DFT results

alpha-quartz SiO2 (P3221), +0.8% biaxial strain in the (0001) plane | DFT (LDA) | out-of-plane strain normal to (0001): -0.177 %
In2SeS (R3m), +1.5% biaxial strain in the (0001) plane | PBE+D3(BJ) | out-of-plane strain normal to (0001): -1.281 %
CaMg₂As₂ (P-3m1), (0001) in-plane biaxial strain of +1.6% | DFT-PBEsol | out-of-plane strain normal to (0001): -0.994 %
SnSi5Ge6 (P3m1), +1.5% biaxial strain in the (0001) plane | DFT-PBEsol | out-of-plane strain normal to (0001): -0.529 %
Zr₅Al₂C₃ (R-3m), (0001) in-plane biaxial strain of +1% | DFT-PBEsol | out-of-plane strain normal to (0001): -0.564 %
8H-silicon carbide, (0001) in-plane biaxial strain of -0.8% | DFT-PBE | out-of-plane strain normal to (0001): 0.166 %
ScZnAlO₄ (R3m), (0001) in-plane biaxial strain of -1.5% | DFT (LDA) | out-of-plane strain normal to (0001): 1.290 %
GeSi5N8 (R-3m), +2.4% biaxial strain in the (0001) plane | DFT-PBE | out-of-plane strain normal to (0001): -0.536 %
MoSTe (P3m1), +0.8% biaxial strain in the (0001) plane | PBE+D3(BJ) | out-of-plane strain normal to (0001): -0.332 %
8H-ZnS (P63mc), -1.5% biaxial strain in the (0001) plane | DFT-PBEsol | out-of-plane strain normal to (0001): 0.986 %
Fe₂Co₄InAl (R-3m), (0001) in-plane biaxial strain of +2.4% | DFT-PBEsol | out-of-plane strain normal to (0001): -1.492 %
CeYCo₆B₄ (P6/mmm), (0001) in-plane biaxial strain of +3% | DFT-PBEsol | out-of-plane strain normal to (0001): -2.896 %
nickeline (nickel arsenide) (P6₃/mmc), (0001) in-plane biaxial strain of -2% | DFT-PBEsol | out-of-plane strain normal to (0001): 2.054 %
Cu2GaAlO4 (P-3m1), +1% biaxial strain in the (0001) plane | DFT-PBEsol | out-of-plane strain normal to (0001): -0.383 %
ordered Hg₀.₅Zn₀.₅Se (P3m1), (0001) in-plane biaxial strain of +0.8% | DFT (r2SCAN) | out-of-plane strain normal to (0001): -0.606 %
LiNbO2 (P63/mmc), +0.5% biaxial strain in the (0001) plane | DFT-PBE | out-of-plane strain normal to (0001): -0.163 %